Calculated properties

Fe57Co11Si16P16 metallic glass (at.%)
functional: r²SCAN
remark: a learned potential made the glass
density: 6.837 g/cm^3
average coordination number: 11.815
mean bond length ⟨d⟩: 2.536 angstrom
per-atom formation energy: -0.150 eV/atom

a-Y0.37Si0.33Al0.3O1.317N0.232
functional: r2SCAN+rVV10
remark: a learned potential made the glass
density: 3.85 g/cm^3

Ni61Al25Nb9Ta5 metallic glass (at.%)
functional: r²SCAN
remark: a learned potential made the glass; some cells are partly ordered; this method failed its lab check
thermal conductivity κ at 100 K: 2.01 W/m-K
thermal conductivity κ at 150 K: 2.88 W/m-K
thermal conductivity κ at 200 K: 3.71 W/m-K
thermal conductivity κ at 250 K: 4.52 W/m-K
thermal conductivity κ at 400 K: 6.91 W/m-K
thermal conductivity κ at 500 K: 8.48 W/m-K

a-Nb28.57O71.43 (at.%), W-on-Nb substitution (W_Nb), mean over sites
functional: HSE06
remark: this method failed its lab check; a learned potential made the glass; only 2 of 6 sites gave a value
effective correlation energy U for charge state 0: 0.47 eV

a-N57.14Si42.86, Sn-on-Si substitution (Sn_Si)
functional: HSE06
remark: this method missed its lab check in oxides; a learned potential made the glass
σ of the vertical level E − E_V over sites, q = -1 → 0: 0.43 eV
σ of the vertical level E − E_V over sites, q = -1 → -2: 0.40 eV
σ of the vertical level E − E_V over sites, q = -2 → -1: 0.64 eV

a-As38Te26Se36 (at.%)
functional: r2SCAN+rVV10
remark: a learned potential made the glass; this method failed its lab check; its conductivities tend to be low
100 K thermal conductivity by the Allen-Feldman (AF) method: 0.123 W/m-K
150 K thermal conductivity by the Allen-Feldman (AF) method: 0.129 W/m-K
200 K thermal conductivity by the Allen-Feldman (AF) method: 0.131 W/m-K
250 K thermal conductivity by the Allen-Feldman (AF) method: 0.133 W/m-K
400 K thermal conductivity by the Allen-Feldman (AF) method: 0.134 W/m-K
500 K thermal conductivity by the Allen-Feldman (AF) method: 0.134 W/m-K

amorphous Ti37Hf36Al27 oxide
functional: r2SCAN+rVV10
remark: a learned potential made the glass
density: 5.972 g/cm^3
tensile modulus: 132.988 GPa
average cation coordination number: 5.692
mean bond length ⟨d⟩: 1.982 angstrom
per-atom formation energy: -3.430 eV/atom

amorphous Ge29As22Se27S22
functional: r2SCAN+rVV10
remark: a learned potential made the glass; its conductivities tend to be high
minimum thermal conductivity at 300 K (Cahill-Pohl model): 0.34 W/m-K
Cahill-Pohl minimum thermal conductivity at high temperature: 0.34 W/m-K
longitudinal elastic wave speed: 2.65 km s⁻¹
transverse elastic wave velocity: 1.47 km s⁻¹